Simulation summary

Crystal	Space group	System	Method	Remark	Result
In2AlAs3	I-4m2	(100) surface, 6.4 Å film	PBE0@PBE	-	calculated band gap 1.64 eV
Zn4MgO5	R3m, #160	neutral vacancy on the zinc sublattice (site 4 of 4), 30-atom cell	PBE	doubtful: the moment doesn't fit the electron count, so bands are partly filled on this k-mesh	net spin moment of the cell 1.752 μB; largest spin moment on one atom 0.324 μB
SnSiO4	Cmmm, #65	-	MACE-MPA-0+D3(BJ) (machine-learned potential)	-	shear modulus (Hill average) 132.8 GPa; Young's modulus (Hill average) 336.0 GPa; Poisson's ratio (Hill average) 0.265; longitudinal speed of sound in a polycrystal 8.460 km/s; transverse speed of sound in a polycrystal 4.784 km/s; elastic Debye temperature 734.0 K
GeSi5N8	I-4, #82	neutral vacancy on the silicon sublattice (site 2 of 2), 28-atom cell	PBE	-	mean outward shift of the defect site's first shell of neighbours 0.196 Å; largest shift of a host atom 0.232 Å
Li2NbOsO6	R-3	-	LDA	-	net moment 0.00 μB/atom
Ti3Sr2BaO9	P-3m1, #164	oxygen-site chlorine (site 2 of 2), 1 in 18	HSE06	-	calculated widest gap near the Fermi level 2.911 eV; calculated gap between filled and empty levels 0.000 eV
Zn2Mg2STe3	Cm, #8	-	PET-OMAD-S (machine-learned potential)	without LO-TO splitting	top optical phonon 340 cm-1
WNbS4	P-6m2, #187	sulfur-site bromine (next to 3 W), 1 in 16	PBE+D3(BJ)	-	lattice constant a 3.227 Å; lattice constant c 11.93 Å; mean distance from the doped site to its 3 nearest neighbours 2.601 Å; change in volume per atom -0.285 %